Q: What does r2SCAN and r2SCAN+rVV10 give for As2Se2S [R-3m]?
A: The optical dielectric constant is 24.2, the ε_ionic is 321, the index of refraction (n) is 4.91, the double refraction is 1.862, the optical reflectivity at photon energies below Eg is 0.438 and the electronic part of the polarisability (αel) is 23.4 Å³ per formula unit.
As measured, As2Se2S (amorphous) has a refractive index of 2.7 (at 1550 nm).

Task: estimate the r2SCAN result for Pt3Ta2S8 [Pbam, No. 55] (temperature: 600 K).
Answer: phononic part of the thermal conductivity 6.9 W m⁻¹ K⁻¹, isotope-pure lattice thermal conductivity (LTC) 6.9 W m⁻¹ K⁻¹, lattice thermal conductivity at a grain size of 100 nm 4.5 W m⁻¹ K⁻¹, thermal diffusivity of the lattice 3.5 mm²/s, volumetric heat capacity at constant volume 1.94 MJ/(m³ K) and heat-capacity-weighted mean anharmonic linewidth relative to frequency (%) 1.3

Q: What does r2SCAN give for ZnCu2SiTe2S2 [C2, No. 5] (temperature: 300 K)?
A: The median free path of the heat carriers is 120 nm, the median speed of heat-carrying phonons is 2.4 km s⁻¹ and the median relaxation time τ of the heat carriers is 46 ps.

Q: What does r2SCAN+U and HSE06 give for Fe4TmBaO7 [P21, No. 4]?
A: The stiffness matrix element C44 is 46.4 GPa, the stiffness matrix element C55 is 33.1 GPa, the stiffness matrix element C66 is 48.3 GPa, the stiffness matrix element C15 is -6.7 GPa, the stiffness matrix element C25 is -1.6 GPa and the stiffness matrix element C35 is 2.5 GPa.